## CuAl2 [I4/mcm], S trapped at a vacancy of Cu, S next to 5 Al and 1 Cu, one Al atom moved from its own site to a site of Cu
DFT-r2SCAN results
closest S-Al contact: 2.34 Å
closest S-Cu contact: 2.50 Å
off-center displacement of S from the vacancy at the nearest ideal Al site: 1.16 Å